Computed values

Crystal & Space group & Case & Theory & Substitution energy [eV] \\
\hline
VTaHfSi6 & P2 & Sc substitutional on Ta (Sc_Ta), 1-in-4 replacement & MACE-MPA-0 (machine-learned potential) & 0.4 \\